{"formula": "BaMgAsH", "sg": "P4/nmm", "xc": "r²SCAN", "formation energy per atom [eV atom⁻¹]": -1.0}
{"formula": "SiO₂", "sg": "P-4m2", "xc": "GGA-PBE", "formation energy per atom [eV atom⁻¹]": -2.8, "measured": "SiO2 (alpha quartz, P3121): formation enthalpy -910.94 kJ/mol"}
{"formula": "SeOBr2", "sg": "Pmn21", "xc": "r2SCAN+D4", "formation energy per atom [eV atom⁻¹]": -0.4, "measured": "SeOBr2 (phase not stated): formation enthalpy -140 kJ/mol, or -0.36275 eV/atom (298.15 K)"}
{"formula": "Pr4Mn3GeO12", "sg": "P-1", "xc": "HSE", "formation energy per atom [eV atom⁻¹]": -2.7}